Simulation summary

r2SCAN+rVV10 predicts that the reaction Ge-O + HBr → Ge-Br + H-O of one molecule with one Ge-O bond in glassy GeO2 (at one 1.75 Å bond picked as typical, with the attacked Ge bonded to 4 O, and the leaving O to 2 Ge at an angle of 135° to the bond, before the molecule comes) (remark: a learned potential made the glass) has a Bader atomic charge Q of the attacked germanium centre of 2.53 e and a Bader charge on the leaving O atom of -1.27 e. r2SCAN+rVV10 predicts that the reaction Ge-Ge + HF → Ge-F + H-Ge of one molecule with one Ge-Ge bond in glassy GeSe (at one 2.5 Å bond picked as typical, with the attacked Ge bonded to 2 Se and 2 Ge, and the leaving Ge to 2 Se and 2 Ge at angles of 92°, 99° and 144° to the bond, at the transition state) (remark: a learned potential made the glass) has a Bader atomic charge Q of the attacked germanium centre of 0.83 e, a Bader charge on the leaving Ge atom of 0.46 e, a Bader charge of the molecule-derived F of -0.74 e and a transferred-H Bader charge of 0.40 e.